Calculated properties

Sr6Mg5In in Cmmm by r2SCAN => In-site Vzz -2.13 ×10²¹ V/m², electric field gradient asymmetry η at the indium nucleus 0.34, abs(CQ) for In 39.7 MHz, highest zero-field quadrupole resonance frequency of the In nuclei 6.55 MHz
orthorhombic YRhO3 in Cmcm by r2SCAN => stiffness coefficient c11 431 GPa, stiffness coefficient c12 133 GPa, stiffness coefficient c13 111 GPa, stiffness coefficient c22 297 GPa, stiffness coefficient c23 173 GPa, stiffness coefficient c33 390 GPa
orthorhombic Y2Al3Si4 in Cmce by r2SCAN => ε′(633 nm) 0.30, absorptive part ε2 of the complex permittivity for 633 nm light 38
monoclinic SrAu3Ge3 in P21/m by r2SCAN => Sr-site Vzz 1.14 ×10²¹ V/m², electric field gradient asymmetry η at the strontium nucleus 0.52, abs(CQ) for Sr 8.41 MHz, highest zero-field quadrupole resonance frequency of the Sr nuclei 1.37 MHz
tetragonal MgNiZn in I4mm by r2SCAN => volume per atom 14.1 Å^3/atom
La4RuSeS2 in P2/m by r2SCAN+rVV10 => E_f -1.79 eV/atom
tetragonal MgNiPt2 in P4/mmm by r2SCAN => average net Bader charge per Mg atom 1.63 e, average net Bader charge per Ni atom 0.36 e, average net Bader charge per Pt atom -1.00 e
orthorhombic CuInZrSe3 in Cmcm by r2SCAN => ratio of bulk modulus to shear modulus 1.82, longitudinal wave velocity 3.32 km/s, transverse elastic wave velocity vt 1.87 km/s, Debye sound velocity vD 2.08 km/s, Debye characteristic temperature 216 K, κph,min 0.48 W/mK
La6Ru2Ga in C2/m by r2SCAN => reflectance at a wavelength of 450 nm 58 %, reflectance at a wavelength of 550 nm 59 %, reflectance at a wavelength of 633 nm 57 %, reflectance at a wavelength of 650 nm 56 %
monoclinic CuNi2Se3 in P21/m by r2SCAN+rVV10 => volume per atom 17.7 Å^3/atom
hexagonal YCuAl in P-62m by r2SCAN => Fermi-level density of states 0.60 per eV per atom
Ba2Mn(OH)6 in P21/c by r2SCAN+U => abs(CQ) for Mn 44.7 MHz, highest zero-field quadrupole resonance frequency of the Mn nuclei 13.0 MHz
tetragonal Sc2IrSi2 in P4/mbm by r2SCAN => Fermi-level density of states 0.57 per eV per atom
tetragonal NiPt4CuGa2 in P4/mmm by r2SCAN => N_3d(EF) of Ni in states/(eV·Ni atom) 1.35, N_5d(EF) of Pt in states/(eV·Pt atom) 0.31, N_3d(EF) of Cu in states/(eV·Cu atom) 0.10, N_4s(EF) of Ga in states/(eV·Ga atom) 0.044, N_4p(EF) of Ga in states/(eV·Ga atom) 0.23
Ag2CrTe4 in Imma by r2SCAN+rVV10 => ⟨V_Bader⟩(Ag) 21.9 Å³, ⟨V_Bader⟩(Cr) 11.9 Å³, ⟨V_Bader⟩(Te) 34.1 Å³
antiperovskite Sc3InB by r2SCAN => E_f -0.49 eV/atom
monoclinic Ba3LaY2Te6 in C2/m by r2SCAN+rVV10 => bulk modulus 47 GPa
Ta3Ni2Pt3 in Immm by r2SCAN => modulus of rigidity (G) 92.4 GPa, E 248 GPa, Poisson's ratio 0.34, theoretical density 17.5 g cm⁻³, inverse volume compressibility 255 GPa, A^U 0.96
Mg3Ag6Al2 in P-1 by r2SCAN => ρλ product along the least favorable axis 19.3 ×10⁻¹⁶ Ω m²
trigonal BaSr2S3 in P-3m1 by r2SCAN+rVV10 shifted to the HSE06 gap => index of refraction at 589 nm for light polarized perpendicular to the c-axis 2.17, refractive index along the c axis at 589 nm 2.18
monoclinic Tl3Y2NpS6 in C2/m by r2SCAN+rVV10 => ⟨V_Bader⟩(Tl) 29.7 Å³, ⟨V_Bader⟩(Y) 14.6 Å³, ⟨V_Bader⟩(Np) 20.8 Å³, ⟨V_Bader⟩(S) 29.3 Å³
orthorhombic YSc2Pt2In3 in Amm2 by r2SCAN => Sc–Pt nearest-neighbor distance 2.81 Å, Pt–In nearest-neighbor distance 2.86 Å, Y–Pt nearest-neighbor distance 2.91 Å, dNN(In–In) 3.01 Å
cubic Ca2Pt in Fm-3m by r2SCAN => intraband plasma frequency 2.65 eV, rms band velocity at the Fermi level 5.89 ×10⁵ m/s, ρλ 42.1 ×10⁻¹⁶ Ω m²
monoclinic CsBaCrO4 in P21/m by r2SCAN+U => Cs 5p PDOS per atom integrated over occupied states 5.9, mean energy of the filled cesium 5p states measured from the valence band edge -8.94 eV, Ba 5p PDOS per atom integrated over occupied states 5.9, mean energy of the filled barium 5p states measured from the valence band edge -12.51 eV, Cr 3d PDOS per atom integrated over occupied states 3.9, mean energy of the filled chromium 3d states measured from the valence band edge -4.97 eV